Calculated properties

Within r²SCAN, ZnSr2Sb2 (Pmmn) is found to have a magnetic moment of 0.0 μ_B/atom.

SnPdY (P-62m) was studied in PBE, where its magnetic moment equals 0.0 μ_B/atom.

lithium tetrafluoroborate (LiBF4) (Pmn21) was studied in r2SCAN0, where its magnetic moment equals 0.0 μ_B/atom.

Within r2SCAN+rVV10, CuBaSeF (P4/nmm) is found to have a magnetic moment of 0.0 μ_B/atom.

CuMnP (P42/mmc) was studied in r2SCAN+rVV10, where its magnetic moment equals 0.0 μ_B/atom.

AgAsO3 (R-3) was studied in r2SCANh, where its magnetic moment equals 0.0 μ_B/atom.

Within r²SCAN, PaO2F (Fm-3m) is found to have a magnetic moment of 0.0 μ_B/atom.

Ni2NaKO4 (C2/m) was studied in r2SCAN+U, where its magnetic moment equals 0.0 μ_B/atom.

PdHgS2 (C2/m) was studied in r²SCAN, where its magnetic moment equals 0.0 μ_B/atom.

Within r2SCAN+rVV10, iron(III) niobate (FeNbO4) (I-4m2) is found to have a magnetic moment of 0.0 μ_B/atom.

Within r2SCAN+U+rVV10, MoMnCl5 (C2221) is found to have a magnetic moment of 0.0 μ_B/atom.

Within r²SCAN, Nd2PdGe6 (Amm2) (remark: 4f moments left out) is found to have a magnetic moment of 0.0 μ_B/atom.